Calculated properties

ensemble Monte Carlo (on r²SCAN's valleys corrected by HSE06) run on In₂ZnSeS₃ (P2/m, monoclinic) finished: drop in electron drift velocity from its peak to its value at twice the peak field = 24 %, maximum electron drift velocity = 1.25 10⁷ cm/s, E-field to attain 90% of max. electron velocity = 35 kV/cm, electron drift mobility in the field direction from Monte Carlo simulation = 440 cm²/(V s), electric field at peak electron drift velocity = 49 kV/cm, ensemble-averaged electron energy at a field strength of 100 kV/cm = 0.297 eV
ensemble Monte Carlo (on r²SCAN's valleys corrected by HSE06) run on lithium magnesium zinc arsenide (Li₅MgZnAs₃) (Cm, monoclinic) finished: drop in electron drift velocity from its peak to its value at twice the peak field = 17 %, maximum electron drift velocity = 1.10 10⁷ cm/s, E-field to attain 90% of max. electron velocity = 100 kV/cm, electron drift mobility in the field direction from Monte Carlo simulation = 160 cm²/(V s), ensemble-averaged electron energy at a field strength of 100 kV/cm = 0.106 eV, average electron transit velocity for the first 50 nm traveled in a 100 kV/cm field = 0.95 10⁷ cm/s
ensemble Monte Carlo (on r²SCAN's valleys corrected by HSE06) run on half-Heusler LiMgP (F-43m) finished: drop in electron drift velocity from its peak to its value at twice the peak field = 20 %, maximum electron drift velocity = 1.67 10⁷ cm/s, E-field to attain 90% of max. electron velocity = 130 kV/cm, electron drift mobility in the field direction from Monte Carlo simulation = 330 cm²/(V s), electric field at peak electron drift velocity = 190 kV/cm, ensemble-averaged electron energy at a field strength of 100 kV/cm = 0.094 eV
ensemble Monte Carlo (on r²SCAN's valleys corrected by HSE06) run on potassium indium phosphide (KInP) (C2/m, monoclinic) (remark: with couplings borrowed from higher states) finished: drop in electron drift velocity from its peak to its value at twice the peak field = 17 %, maximum electron drift velocity = 1.10 10⁷ cm/s, E-field to attain 90% of max. electron velocity = 62 kV/cm, electron drift mobility in the field direction from Monte Carlo simulation = 230 cm²/(V s), ensemble-averaged electron energy at a field strength of 100 kV/cm = 0.227 eV, average electron transit velocity for the first 50 nm traveled in a 100 kV/cm field = 1.35 10⁷ cm/s